Computed values

- amorphous WO3, reaction W-O + H2O → W-OH + H-O of one molecule with one W-O bond, at one 1.76 Å bond picked for a low transition state, with the attacked W bonded to 5 O, and the leaving O to 2 W at an angle of 126° to the bond, with the molecule beside it, before it reacts: r2SCAN+rVV10 (remark: a learned potential made the glass; other bonds change too; its cells are open ones, with large voids) q_Bader(attacked W) 3.03 e, Bader charge q(O) of the leaving atom -1.25 e, Bader charge of the oxygen from the molecule -1.24 e, AIM charge on the hydrogen atom being transferred 0.65 e